compound, symmetry, system, theory, result
C₁₂H₈O₄S₄, C222₁, +2.4% (001) biaxial strain, r²SCAN+D3(BJ), strain energy 1.831 meV atom⁻¹; average in-plane stress (σxx + σyy)/2 (tensile > 0) 0.976 GPa
Ge₆SnSe₈, R3̄, [11̄00]–[0001] shear strain: +2.4%, r²SCAN+rVV10, strain energy 0.279 meV atom⁻¹; tangential stress 0.146 GPa
Zr₄NbCN₄, R3m, "ε_biax = +3.6% in the (0001) plane, all other strains zero", DFT-PBEsol, strain energy 55.41 meV atom⁻¹; average in-plane stress (σxx + σyy)/2 (tensile > 0) 19.64 GPa
Zn3STe2, P3m1, "+1% uniaxial strain along [1-100], other dimensions held", Stillinger-Weber (force field), strain energy 1.106 meV atom⁻¹; uniaxial stress σ (positive in tension) 1.353 GPa